Calculated properties

crystal & symmetry & method & hole effective mass (harmonic mean over directions) [mₑ] \\
\hline
SrSnF4 & P4/nmm & DFT-LDA & 2.171 \\